Calculated properties

Calculations on Sb2Br9 (P-3m1) with r2SCAN+rVV10, from the Fermi surface yield a direction-averaged plasma frequency of 1.57 eV. With r2SCAN, from the Fermi surface, we obtain for MoBe (Pm-3m) a direction-averaged plasma frequency of 7.80 eV. With r2SCAN+rVV10, from the Fermi surface, we obtain for Nb3C2 (C2/m) a direction-averaged plasma frequency of 3.64 eV. Calculations on Ni3Hg2S2 (R-3m) with r2SCAN, from the Fermi surface yield a direction-averaged plasma frequency of 3.57 eV. With r2SCAN, from the Fermi surface, we obtain for Ag<sub>2</sub>Li<sub>2</sub>Sr (I4/mmm) a direction-averaged plasma frequency of 5.10 eV. With r2SCAN, from the Fermi surface, we obtain for Al<sub>4</sub>Mo (Cm) a direction-averaged plasma frequency of 2.04 eV. With r2SCAN, from the Fermi surface, we obtain for GeTi (Pnma) a direction-averaged plasma frequency of 2.02 eV. With r2SCAN, from the Fermi surface, we obtain for AlFeSi (P4mm) a direction-averaged plasma frequency of 3.71 eV. With r2SCAN, from the Fermi surface, we obtain for beta-W-type InNb<sub>3</sub> a direction-averaged plasma frequency of 4.13 eV. With r2SCAN, from the Fermi surface, we obtain for Ge<sub>3</sub>Sr<sub>2</sub> (Cmcm) a direction-averaged plasma frequency of 3.29 eV. Calculations on STi<sub>2</sub> (Pnnm) with r2SCAN, from the Fermi surface yield a direction-averaged plasma frequency of 2.20 eV. Calculations on half-Heusler MgNiSb (F-43m) with r2SCAN, from the Fermi surface yield a direction-averaged plasma frequency of 5.92 eV. With r2SCAN, from the Fermi surface, we obtain for AgIn (Pm-3m) a direction-averaged plasma frequency of 9.44 eV. Calculations on KPb<sub>4</sub>Se<sub>5</sub> (C2/m) with r2SCAN, from the Fermi surface yield a direction-averaged plasma frequency of 1.72 eV. With r2SCAN, from the Fermi surface, we obtain for NTi<sub>4</sub> (C2/m) a direction-averaged plasma frequency of 2.57 eV. Calculations on HfSiTe (hafnium silicon telluride) (P4/nmm) with r2SCAN+rVV10, from the Fermi surface yield a direction-averaged plasma frequency of 3.68 eV.